Computed values

LDA predicts that O<sub>6</sub>Pb<sub>2</sub>TiZr (R3m) ((0001) in-plane biaxial strain of +1.6%) has a volume of 13.2 Å³ per atom.
r²SCAN predicts that Fe3Ir4Ni2Si3 (P-3m1) has a spin polarization P close to the Fermi level of -26.17 % and a maximum spin magnetic moment on a single atom of 3.171 Bohr magnetons.
PBE0 gives CoF<sub>4</sub>Li (P2<sub>1</sub>/c) ([100] axis strained uniaxially by -3%) (remark: not the ground state) a magnetic moment per atom of 0.67 μB/atom.
PW91 gives GeNiPd (P4/nmm) (+3% (001) biaxial strain, out-of-plane dimension fixed) a theoretical bandgap energy of 0.00 eV.
HSE gives BaPbPBr (Pmm2) (on the lattice of BaPbPI) a theoretical bandgap energy of 0.66 eV.
r²SCAN predicts that MoNbSi<sub>6</sub>Ti (P2) ((001) in-plane biaxial strain of +0.75%) has a lattice parameter a of 4.743 Å, a b-axis lattice constant of 6.555 Å, a unit-cell edge length c of 4.716 Å, a mass per unit volume of 5.300 g/cc, an average nearest-neighbor distance ⟨d<sub>NN</sub>⟩ of 2.550 Å and a distance from titanium to the closest atom in its first coordination shell of 2.577 Å.
r2SCAN+rVV10 predicts that GeO<sub>2</sub>Pb (P4/nmm) has a harmonic mean of the directional hole effective masses of 1.362 mₑ.
LDA predicts that Ba3S2Se (P-6m2) has an average electron effective mass of 0.60 mₑ.